First-principles data

At the an independent-particle absorption spectrum (r2SCAN+rVV10, shifted to HSE06's gap) level, RbKZrTe₃ (C2/m) shows a calculated absorption onset relative to the band gap of 0.24 eV, a birefringence at a wavelength of 589 nm of 1.277 and an index of refraction at 589 nm of 4.14.

At the r²SCAN level, LiNbO3-type ZnSnO₃ (112̄3) (remark: may be polar) shows a surface energy of 1.73 J/m^2.